Compound, Symmetry, Case, Theory, Remark, Result
GaZr₂Sb₃, "P-4m2, No. 115", H interstitial, r²SCAN, -, binding energy of an extra hydrogen atom to the host lattice 0.15 eV; relaxation volume of one H interstitial 3.0 Å3; Δμ_tot of the cell upon incorporation of a single H atom 0.00 Bohr magnetons
FeNi24Ga4Ge3, Pm-3m, interstitial H, r²SCAN, -, binding energy of an extra hydrogen atom to the host lattice 0.20 eV; relaxation volume of one H interstitial 1.8 Å3; Δμ_tot of the cell upon incorporation of a single H atom -1.03 Bohr magnetons; drop in the cell's total magnetization with one H atom added 1.03 Bohr magnetons
Ta2NbB6, R-3m, interstitial H, r²SCAN, -, binding energy of an extra hydrogen atom to the host lattice -0.67 eV; relaxation volume of one H interstitial 1.4 Å3; Δμ_tot of the cell upon incorporation of a single H atom 0.00 Bohr magnetons
CrB-type NiB, -, H interstitial, revTPSS, in a cell of 16 atoms, binding energy of an extra hydrogen atom to the host lattice -1.70 eV; relaxation volume of one H interstitial 3.3 Å3
CuNb29N50, Amm2, interstitial H, r²SCAN, -, binding energy of an extra hydrogen atom to the host lattice 2.32 eV; relaxation volume of one H interstitial 0.0 Å3; Δμ_tot of the cell upon incorporation of a single H atom 0.00 Bohr magnetons
Al₄BeB₂O₁₀, "P2₁/c, No. 14", H interstitial, r²SCAN, -, binding energy of an extra hydrogen atom to the host lattice -3.88 eV; relaxation volume of one H interstitial 4.3 Å3; Δμ_tot of the cell upon incorporation of a single H atom 1 Bohr magnetons
Sn₃Pt₄La₆, "I4/mcm, No. 140", H interstitial, r²SCAN, -, binding energy of an extra hydrogen atom to the host lattice 0.84 eV; relaxation volume of one H interstitial -7.1 Å3; Δμ_tot of the cell upon incorporation of a single H atom 0.00 Bohr magnetons
Be₂Ir₃Si, "P-3m1, No. 164", H interstitial, r²SCAN, -, binding energy of an extra hydrogen atom to the host lattice -1.13 eV; relaxation volume of one H interstitial 2.8 Å3; Δμ_tot of the cell upon incorporation of a single H atom 0.00 Bohr magnetons